Simulation summary

Q: What does HSE give for the C3≡Si• center with its central Si replaced by N near the polar-face 4H-SiC/SiO₂ interface (at a depth of 0.8 Å in 4H-SiC, measured from interface 1 between its Si face (0001) and SiO₂) (remark: one site in one model; not checked against measurements)?
A: The passivation reaction energy (negative if exothermic) exchanging atoms with N2 molecules and Si (Fermi level at mid-gap of 4H-SiC) is 3.11 eV.

Task: estimate the HSE result for three-coordinate N bonded to three Si atoms in place of a dangling-bond Si near the HfO₂/Si(001) boundary (0.6 Å beneath the top (001) surface of Si in contact with HfO₂, interface 1) (remark: one site in one model; not checked against measurements).
Answer: passivation reaction energy (negative if exothermic) exchanging atoms with N2 molecules and Si (Fermi level at mid-gap of Si) -0.68 eV

Task: estimate the r²SCAN result for a Si dangling bond (backed by three C) with N in place of the Si near the interface of Al2O3 on 4H-SiC(0001) (at a depth of 0.9 Å in 4H-SiC, measured from interface 1 between its Si face (0001) and Al₂O₃) (remark: one site in one model; not checked against measurements).
Answer: passivation reaction energy (negative if exothermic) exchanging atoms with N2 molecules and Si (Fermi level at mid-gap of 4H-SiC) 3.03 eV